Calculated properties

compound, system, method, remark, result
Mg/Ta-substituted SrTiO₃ in the perovskite structure (1 Ti-site Mg and 2 Ti-site Ta per 8 f.u.), "stress-free P1 cell, most stable ordering found, pseudocubic frame with a ≤ b ≤ c, single-domain state at 0 K, strain held fixed", r2SCAN+rVV10 with PBEsol's Born charges and ε∞, "this method missed its lab check; a very soft mode makes the permittivity uncertain along one axis; the cell is polar, so this may be a frozen ferroelectric's response; its symmetry isn't settled; omits the quantum motion that keeps real SrTiO3 non-polar", directionally averaged static relative permittivity ε_r 264; static κ along the a axis 359; static ε_r along b 375; ε_c(0) 56.6
"Sn-doped t-HfO₂ (P42/nmc) with 6.25% cation substitution and 1.56% of O sites vacant, the vacancies left uncompensated", "cell and ions relaxed to zero stress, single Hf₃₀Sn₂O₆₃ SQS cell", GGA-PBEsol, "the same calculation in r2SCAN+rVV10 missed its lab check; the tetragonal cell is distorted, and is tetragonal only on average", "direction-averaged clamped-strain static permittivity 37.2; smallest principal static relative permittivity, strain-clamped 20.6; intermediate principal component of the static permittivity tensor (clamped) 43.6; maximum principal static dielectric constant, strain-clamped 47.4"
perovskite-structured LaScO₃, "(110)-oriented film under 0% biaxial strain, space group P1̄, pseudocubic axes with a ≤ b, single domain, 0 K, constant strain", r2SCAN+rVV10 with PBEsol's Born charges and ε∞, not checked against measurements, directionally averaged static relative permittivity ε_r 29.9; static k value in the film thickness direction 29.9; static κ along the a axis 30.1; static ε_r along b 29.9; ε_c(0) 29.8
Ca-doped tetragonal (P42/nmc) HfO₂ with Ca on 6.25% of cation sites and compensating vacancies on 3.12% of O sites, "cell and ions relaxed to zero stress, single Hf₃₀Ca₂O₆₂ SQS cell", r²SCAN, "the same calculation in r2SCAN+rVV10 missed its lab check; the tetragonal cell is distorted, and is tetragonal only on average", "direction-averaged clamped-strain static permittivity 29.8; smallest principal static relative permittivity, strain-clamped 27.1; intermediate principal component of the static permittivity tensor (clamped) 27.7; maximum principal static dielectric constant, strain-clamped 34.6"
anatase TiO2 with 1 Al for Ti and 1 P for Ti in 8 formula units, "lowest arrangement found, stress-free, space group P1, the ideal anatase cell's axes a ≤ b, single domain at 0 K and fixed strain", GGA-PBEsol, "the same calculation in r2SCAN+rVV10 missed its lab check; the cell is polar, so this may be a frozen ferroelectric's response", directionally averaged static relative permittivity ε_r 31.4; static κ along the a axis 32.2; static ε_r along b 42.4; ε_c(0) 19.6
Gd-doped tetragonal (P42/nmc) ZrO₂ with Gd on 12.5% of cation sites and compensating vacancies on 3.12% of O sites, "cell and ions relaxed to zero stress, single Zr₂₈Gd₄O₆₂ SQS cell", LDA, "the same calculation in r2SCAN+rVV10 missed its lab check; the cell is held, and may deform if free", "direction-averaged clamped-strain static permittivity 34.3; smallest principal static relative permittivity, strain-clamped 27.3; intermediate principal component of the static permittivity tensor (clamped) 36.0; maximum principal static dielectric constant, strain-clamped 39.7"
"Ce-substituted Pca2₁ Hf₀.₂₅Zr₀.₇₅O₂, 3.12% of cation sites", "cell and ions relaxed to zero stress, single Zr₂₄Hf₇CeO₆₄ SQS cell", GGA-PBEsol, -, "direction-averaged clamped-strain static permittivity 26.1; static dielectric constant for E ∥ a (long axis), clamped cell 22.6; clamped static relative permittivity along b 28.5; static dielectric constant parallel to the polarization axis c at constant strain 27.2"
perovskite-structured SrTiO₃, "(110) film clamped to the lattice of CaRuO3, space group Imma, pseudocubic axes a ≤ b, single domain at 0 K and fixed strain", LDA, the same calculation in r2SCAN+rVV10 missed its lab check; functionals disagree over twofold along one direction; functionals disagree on whether it's polar; omits the quantum motion that keeps real SrTiO3 non-polar, directionally averaged static relative permittivity ε_r 318; static k value in the film thickness direction 434; static κ along the a axis 423; static ε_r along b 435; ε_c(0) 96.2
"Pca2₁ HfO₂:N (9.38% anion-site substitution, 4.69% of O sites vacant for charge compensation)", Hf₃₂O₅₅N₆ cell at its equilibrium lattice parameters, r2SCAN+rVV10, -, "direction-averaged clamped-strain static permittivity 23.5; static dielectric constant for E ∥ a (long axis), clamped cell 20.4; clamped static relative permittivity along b 22.7; static dielectric constant parallel to the polarization axis c at constant strain 27.6"
tetragonal (P42/nmc) ZrO2 with Gd on 6.25% of the cation sites and compensating vacancies on 1.56% of the O sites, "clamped to the polar phase's (111) plane at -1% biaxial strain, in its own lowest orientation, one quasi-random Zr30Gd2O63 cell", r²SCAN, the same calculation in r2SCAN+rVV10 missed its lab check, "direction-averaged clamped-strain static permittivity 50.3; static permittivity normal to the film at fixed strain, with its fourfold axis at about 55° to the film's normal 62.6; smallest principal static relative permittivity, strain-clamped 20.9; intermediate principal component of the static permittivity tensor (clamped) 48.0; maximum principal static dielectric constant, strain-clamped 82.1"
monoclinic (P21/c) HfO2 with In on 6.25% of the cation sites and compensating vacancies on 1.56% of the O sites, "clamped to the polar phase's (111) plane at +2% biaxial strain, in its own lowest orientation, one quasi-random Hf30In2O63 cell", r²SCAN, not checked against measurements, "direction-averaged clamped-strain static permittivity 18.4; out-of-plane static permittivity at fixed strain, long axis about 55° and twofold axis about 55° from the film normal, with the normal inside the obtuse monoclinic angle 19.0; orientationally averaged ε_∞ 4.64; smallest principal static relative permittivity, strain-clamped 15.3; intermediate principal component of the static permittivity tensor (clamped) 19.3; maximum principal static dielectric constant, strain-clamped 20.4"
m-phase ZrO₂ (P21/c) containing yttrium at 6.25% and tantalum at 6.25% of all cations, "film constrained in plane to the (001) net of the polar phase, biaxially strained by -2%, own lowest-energy orientation, alloy modeled by one Zr₂₈Y₂Ta₂O₆₄ SQS", GGA-PBEsol, not checked against measurements, "direction-averaged clamped-strain static permittivity 19.9; out-of-plane static permittivity at fixed strain, long axis along the film normal and twofold axis in plane 16.6; orientationally averaged ε_∞ 5.33; smallest principal static relative permittivity, strain-clamped 16.4; intermediate principal component of the static permittivity tensor (clamped) 21.0; maximum principal static dielectric constant, strain-clamped 22.1"
Mg-doped tetragonal (P42/nmc) HfO₂ with Mg on 3.12% of cation sites and compensating vacancies on 1.56% of O sites, "film constrained in plane to the (111) net of the polar phase, biaxially strained by +1%, own lowest-energy orientation, alloy modeled by one Hf₃₁MgO₆₃ SQS", r²SCAN, "the same calculation in r2SCAN+rVV10 missed its lab check; the tetragonal cell is distorted, and is tetragonal only on average", "direction-averaged clamped-strain static permittivity 30.3; static permittivity normal to the film at fixed strain, with its fourfold axis at about 55° to the film's normal 33.7; smallest principal static relative permittivity, strain-clamped 19.2; intermediate principal component of the static permittivity tensor (clamped) 30.6; maximum principal static dielectric constant, strain-clamped 41.0"
"La/Al co-substituted Sr₂TiO₄ (Ruddlesden-Popper phase, 1 La replacing Sr and 1 Al replacing Ti in 4 f.u.)", "lowest arrangement found, stress-free, space group Pmm2, the ideal Ruddlesden-Popper cell's axes a ≤ b, single domain at 0 K and fixed strain", LDA, the same calculation in r2SCAN+rVV10 missed its lab check, directionally averaged static relative permittivity ε_r 39.3; static κ along the a axis 49.4; static ε_r along b 49.4; ε_c(0) 19.2
polar orthorhombic (Pca21) HfO₂, "(101) film, biaxial in-plane strain of +1%", r²SCAN, not checked against measurements, "direction-averaged clamped-strain static permittivity 22.6; out-of-plane static dielectric constant at fixed strain 20.7; orientationally averaged ε_∞ 4.71; static dielectric constant for E ∥ a (long axis), clamped cell 19.6; clamped static relative permittivity along b 25.4; static dielectric constant parallel to the polarization axis c at constant strain 22.8"
monoclinic P21/c HfO₂ with 12.5% cation-site Sm doping and 3.12% of O sites vacant for charge compensation, "cell and ions relaxed to zero stress, single Hf₂₈Sm₄O₆₂ SQS cell", LDA, -, "direction-averaged clamped-strain static permittivity 17.5; smallest principal static relative permittivity, strain-clamped 15.0; intermediate principal component of the static permittivity tensor (clamped) 18.0; maximum principal static dielectric constant, strain-clamped 19.5"
"vacancy-compensated Pr-doped Pca2₁ ZrO₂, Pr on 6.25% of cation sites and vacancies on 1.56% of O sites", "cell and ions relaxed to zero stress, single Zr₃₀Pr₂O₆₃ SQS cell", r²SCAN, -, "direction-averaged clamped-strain static permittivity 26.8; static dielectric constant for E ∥ a (long axis), clamped cell 22.4; clamped static relative permittivity along b 28.2; static dielectric constant parallel to the polarization axis c at constant strain 29.8"
"polar orthorhombic Hf₀.₅Zr₀.₅O₂ whose cation sites are 6.25% Al and 6.25% Ga, with 3.12% of the O sites vacant to compensate", "cell and ions relaxed to zero stress, single Hf₁₄Zr₁₄Al₂Ga₂O₆₂ SQS cell", r2SCAN+rVV10, the polar phase is strongly distorted, "direction-averaged clamped-strain static permittivity 23.9; static dielectric constant for E ∥ a (long axis), clamped cell 19.8; clamped static relative permittivity along b 24.7; static dielectric constant parallel to the polarization axis c at constant strain 27.2"
Lu-doped tetragonal (P42/nmc) Hf₀.₅Zr₀.₅O₂ with Lu on 6.25% of cation sites and compensating vacancies on 1.56% of O sites, "cell and ions relaxed to zero stress, single Hf₁₅Zr₁₅Lu₂O₆₃ SQS cell", r2SCAN+rVV10, this method missed its lab check, "direction-averaged clamped-strain static permittivity 46.7; smallest principal static relative permittivity, strain-clamped 20.0; intermediate principal component of the static permittivity tensor (clamped) 54.7; maximum principal static dielectric constant, strain-clamped 65.3"
monoclinic P21/c Hf₀.₅Zr₀.₅O₂ doped with 6.25% Ce on the cation sites, "film constrained in plane to the (111) net of the polar phase, biaxially strained by +1%, own lowest-energy orientation, alloy modeled by one Hf₁₅Zr₁₅Ce₂O₆₄ SQS", GGA-PBEsol, not checked against measurements, "direction-averaged clamped-strain static permittivity 21.8; out-of-plane static permittivity at fixed strain, long axis about 55° and twofold axis about 55° from the film normal, with the normal inside the obtuse monoclinic angle 23.0; orientationally averaged ε_∞ 5.49; smallest principal static relative permittivity, strain-clamped 19.0; intermediate principal component of the static permittivity tensor (clamped) 22.4; maximum principal static dielectric constant, strain-clamped 23.9"
"vacancy-compensated Ba-doped Pca2₁ ZrO₂, Ba on 6.25% of cation sites and vacancies on 3.12% of O sites", "cell and ions relaxed to zero stress, single Zr₃₀Ba₂O₆₂ SQS cell", r²SCAN, -, "direction-averaged clamped-strain static permittivity 27.2; static dielectric constant for E ∥ a (long axis), clamped cell 23.9; clamped static relative permittivity along b 27.0; static dielectric constant parallel to the polarization axis c at constant strain 30.6"
rutile TiO₂ codoped with 1 Al_Ti and 1 Ta_Ti per 8 f.u., "lowest-energy configuration found, (110) film under 0% biaxial strain, space group Cm, ideal rutile axes with a ≤ b, single domain at 0 K and constant strain", r2SCAN+rVV10 with PBEsol's Born charges and ε∞, "this method missed its lab check; for one orientation of the dopants; the cell is polar, so this may be a frozen ferroelectric's response; undoped rutile TiO2 comes out much too soft", directionally averaged static relative permittivity ε_r 107; static k value in the film thickness direction 143; static κ along the a axis 114; static ε_r along b 114; ε_c(0) 91.4
"V/N co-substituted tetragonal ZrO₂ of space group P42/nmc, with V on 12.5% of cation sites and N on 6.25% of anion sites", "cell and ions relaxed to zero stress, single Zr₂₈V₄O₆₀N₄ SQS cell", LDA, "the same calculation in r2SCAN+rVV10 missed its lab check; the tetragonal cell is distorted, and is tetragonal only on average", "direction-averaged clamped-strain static permittivity 36.8; smallest principal static relative permittivity, strain-clamped 21.5; intermediate principal component of the static permittivity tensor (clamped) 41.1; maximum principal static dielectric constant, strain-clamped 47.7"
P42/nmc tetragonal ZrO₂ containing 6.25% germanium on the metal sites, "film constrained in plane to the (001) net of the polar phase, biaxially strained by -1%, own lowest-energy orientation, alloy modeled by one Zr₃₀Ge₂O₆₄ SQS", GGA-PBEsol, the same calculation in r2SCAN+rVV10 missed its lab check, "direction-averaged clamped-strain static permittivity 41.0; zero-frequency out-of-plane permittivity, strain-clamped, with in-plane fourfold axis 52.9; smallest principal static relative permittivity, strain-clamped 20.1; intermediate principal component of the static permittivity tensor (clamped) 49.5; maximum principal static dielectric constant, strain-clamped 53.3"